Calculated properties

4H-carborundum [P6₃mc, No. 186], Pt substituting for C (Pt_C), 4H, C(k) site, neutral charge state, defect concentration 1×10²⁰ cm⁻³; HSE06 (partly with r2SCAN force constants) + T-matrix and Boltzmann transport (remark: the same calculation in r2SCAN missed its lab check; from a small supercell, whose images affect the defect strongly); in-plane (⊥ c) lattice thermal conductivity at 300 K: 119 W/(m K); lattice thermal conductivity along the c axis at 300 K: 109 W/(m K)
B1 magnesium monoxide, K substituting for Mg (K_Mg), -1 charge state, excluding phonon scattering by free carriers; r2SCAN + T-matrix and Boltzmann transport (remark: this method missed its lab check on dopants that give free carriers; the defect's scattering is probably a little low); lattice thermal conductivity at 300 K for a defect concentration of 1 × 10¹⁷ cm⁻³: 53.8 W/(m K); lattice thermal conductivity at 300 K for a defect concentration of 1 × 10¹⁸ cm⁻³: 53.6 W/(m K); lattice heat conductivity for 1 × 10¹⁹ defects per cubic centimeter at 300 K: 51.8 W/(m K); lattice thermal conductivity κ_L (300 K, 1e20 defects/cm³): 42.4 W/(m K); lattice thermal conductivity (LTC) with 1 × 10^21 defects/cm^3 at T = 300 K: 23.6 W/(m K)